Simulation summary

crystal, symmetry, system, theory, remark, result, experimental value
Cs8In2O7, "P2_1/c, monoclinic", -, HSE06 hybrid DFT, -, calculated band gap 3.27 eV, -
(210)-oriented RaNbO2N surface, "P4/mmm, tetragonal", -, r2SCAN+rVV10, perhaps lowered by a distortion, surface energy 1.11 J/m², -
AgPtO2, "P2/m, monoclinic", -, DD-r2SCANH with spin-orbit coupling, -, excess of the least direct gap over the band gap by DD-r2SCANH 0.26 eV, -
AgMg2AlSe4, "Pmn2_1, orthorhombic", -, G0W0 with spin-orbit coupling, -, calculated band gap 3.56 eV, -
Y4PbS2, Cmcm, (130) surface, r2SCAN meta-GGA, -, work function 3.28 eV, -
Ba4In6O13, "Iba2, orthorhombic", -, HSE06 hybrid DFT, -, "complexity factor of the electrons in HSE06 1; electron mass in HSE06, in the lightest direction 0.29 mₑ; electron mass in HSE06, in the heaviest direction 0.32 mₑ; least vertical distance from the electrons' band to the next, near its edge, in HSE06 1.53 eV; assured complexity factor of the electrons in HSE06 1; assured density-of-states mass of the electrons in HSE06 0.30 mₑ", -
C40 NbSi2, "P6_222, hexagonal", -, DFT (PBEsol), -, formation energy -0.66 eV per atom, formation enthalpy -138 kJ/mol (298 K)
V5Si2B, I4/mcm, -, r2SCAN meta-GGA, -, shear modulus 133 GPa; Young's modulus 331 GPa, -
Ba3Mg8Sb(PO4)8, "P-1, triclinic", -, r2SCAN0, -, volume 14.1 Å³ per atom, -
KAg2AsSe4, "I222, orthorhombic", -, r2SCAN+rVV10, -, calculated band gap 0.00 eV, -
Bi15Sc16TaS48, R3, -, r2SCAN meta-GGA, -, shear modulus 27 GPa; Young's modulus 71 GPa, -
(30-31)-oriented AcCu3 surface, "P6_3/mmc, hexagonal", -, r2SCAN meta-GGA, -, surface energy 0.98 J/m², -
Ca3Mg4Sn4, Immm, -, r2SCAN+rVV10, -, formation energy -0.57 eV per atom, -
Lu7Pd2Te2, "Imm2, orthorhombic", O interstitial defect, r2SCAN meta-GGA, -, binding energy of one added O atom 5.89 eV; volume that one added O atom takes up 6.2 Å³; change of the cell's net moment with one O atom added 1.66 μB, -
Ti3Nb2C5, "C2/m, monoclinic", -, r2SCAN meta-GGA, -, formation energy -0.88 eV per atom, -
Hf15AgSi16, "Cm, monoclinic", -, r2SCAN meta-GGA, -, formation energy -0.74 eV per atom, -
SrNdCuS3, "Pnma, orthorhombic", -, r2SCAN meta-GGA, -, shear modulus 38 GPa; Young's modulus 97 GPa, -
Fe3Si2O8, "P2_1/c, monoclinic", -, "r2SCAN, harmonic", -, "lowest optical phonon at Γ (negative if imaginary) by r2SCAN 104 cm⁻¹; highest phonon at Γ without the LO shift by r2SCAN 965 cm⁻¹; lowest phonon among the waves that double the cell (negative if imaginary) by r2SCAN 62 cm⁻¹; most imaginary phonon (negative, or 0 if there is none) by r2SCAN 0 cm⁻¹; top of the phonon spectrum by r2SCAN 968 cm⁻¹; mean phonon frequency by r2SCAN 431 cm⁻¹", -
LaY7V8O32, I-4, -, r2SCANh, -, density 4.88 g/cm³; energy above competing phases 29 meV/atom, -
NaAg8Al4, I4/mmm, -, r2SCAN+rVV10, -, elongation of the equilibrium shape 1; flatness of the equilibrium shape 1.051; share of the equilibrium shape on its main form of face 26 %; mean surface energy of the equilibrium shape 1.22 J/m²; formation energy of a 5 nm particle 0.091 eV per atom; sphericity of the equilibrium shape 0.97, -
RbBS2, "R-3c, rhombohedral", -, HSE06 hybrid DFT, -, calculated least direct gap 3.83 eV; calculated band gap with spin-orbit coupling 3.83 eV, -
Zr3Cd4, I4/mmm, -, r2SCAN meta-GGA, -, bulk modulus 86 GPa, -
HgSiF6, "R-3, rhombohedral", -, r2SCAN+rVV10, -, shear modulus 17 GPa; Young's modulus 44 GPa, -
ZrMoO4, "I4_1/amd, tetragonal", -, HSEsol, -, calculated band gap 2.94 eV, -